Simulation summary

At the a mean-field microkinetic model on r2SCAN+rVV10//rev-vdW-DF2 (worse than guessing on published processes) level, N2H4-based thermal ALD of iridium on Ir(111) from the acetylacetonate precursor Ir(C2H4)2(acac) (doses: 10 Pa for 2 s then 100 Pa for 10 s, with 5 s purges, acac: acetylacetonate) (remark: this model missed its lab check; the model has no sink for the precursor's carbon, so any that stays limits growth; no growth of Ir, with solid C favoured; that may be false, as this functional puts deposition too far uphill; not yet steady) shows a net Ir GPC at 100 °C of 0.0060 atoms/nm².